DFT results

crystal  case  method  remark  result
fluorinated (111)-oriented bixbyite In<sub>2</sub>O<sub>3</sub> surface with 3.4 μ-F per nm²  surface In atom (bonded to 5 O; 1.5 Å below the surface's top heavy atom; one of 6 alike)  r2SCAN ΔSCF on r2SCAN+rVV10 geometries  its lab check passed, but had no case like this  core-level In 3d5/2 binding-energy shift (relative to the substrate's own line) 0.48 eV; initial-state part of the In 3d5/2 shift (relative to the substrate's own line) 0.36 eV; final-state (screening) part of the In 3d5/2 shift (relative to the substrate's own line) 0.12 eV
gaseous indium triiodide (InI3)  In atom (bonded to 3 I), isolated gas-phase molecule  PBEsol ΔSCF on r2SCAN+rVV10 geometries  its lab check passed, but lacked some of these elements  core-level In 3d5/2 binding-energy shift (relative to In bonded to 3 C in gaseous InMe3) 1.78 eV
(0001)-oriented α-Al<sub>2</sub>O<sub>3</sub> with its surface hydroxylated to 15.3 bridging OH per nm²  In atom (bonded to 3 C, and to O of the surface) of intact adsorbed InMe3, at a coverage of 0.73/nm²  r2SCAN ΔSCF on r2SCAN+rVV10 geometries  not checked against measurements  core-level In 3d5/2 binding-energy shift (relative to In bonded to 3 C in gaseous InMe3) -2.03 eV; initial-state part of the In 3d5/2 shift (relative to In bonded to 3 C in gaseous InMe3) -1.03 eV; final-state (screening) part of the In 3d5/2 shift (relative to In bonded to 3 C in gaseous InMe3) -1.00 eV
Si(100)-(2×1), with one OH and one H on each dimer, and every OH on the same side of the row  In atom (bonded to 3 C, and to O of the surface) of intact adsorbed InMe3, coverage 0.85 per nm²  PBEsol ΔSCF on r2SCAN+rVV10 geometries  not checked against measurements  core-level In 3d5/2 binding-energy shift (relative to In bonded to 3 C in gaseous InMe3) -2.12 eV
clean MgO(100) surface  In atom (bonded to 3 C, and to O of the surface) of intact adsorbed InMe3, at a coverage of 0.71/nm²  PBEsol ΔSCF on r2SCAN+rVV10 geometries  not checked against measurements  core-level In 3d5/2 binding-energy shift (relative to In bonded to 3 C in gaseous InMe3) -2.04 eV
amorphous InGaZnO4 with 6.9 OH per nm²  surface In atom (bonded to 4 O, and to Cl of the adsorbate; 1.3 Å below the adsorbate-free surface's top heavy atom) beside reacted HCl (split into Cl (on In) and H (on O)), coverage 0.86 per nm²  HSE06 ΔSCF on r2SCAN+rVV10 geometries  its lab check passed, but had no case like this; one small patch, and a learned potential made the glass; the surface is metastable, as it has a lower form; other products may be lower  core-level In 3d5/2 binding-energy shift (relative to the substrate's own line) 0.68 eV
clean InP(110) surface  surface In atom (bonded to 2 P, and to 2 O of the adsorbate; 0.2 Å below the adsorbate-free surface's top heavy atom) beside reacted O3 (split into 3 × O (on In and P)), at a coverage of 0.68/nm²  r2SCAN ΔSCF on r2SCAN+rVV10 geometries  its lab check passed, but had no case like this; other products may be lower  core-level In 3d5/2 binding-energy shift (relative to the substrate's own line) 0.40 eV; initial-state part of the In 3d5/2 shift (relative to the substrate's own line) -0.04 eV; final-state (screening) part of the In 3d5/2 shift (relative to the substrate's own line) 0.44 eV
gaseous chlorodimethylindium (InMe2Cl)  In atom (bonded to 2 C and Cl), isolated gas-phase molecule  PBEsol ΔSCF on r2SCAN+rVV10 geometries  its lab check passed, but lacked some of these elements  core-level In 3d5/2 binding-energy shift (relative to In bonded to 3 C in gaseous InMe3) 0.94 eV